- Zn₂Ag₃CuGe₂Se₈ [#5]: optPBE-vdW (remark: doubtful: it includes the strain energy of another functional's geometry) energy of mixing from Ag2ZnGeSe4 and Cu2ZnGeSe4 in the I-42m structure 6.749 meV/atom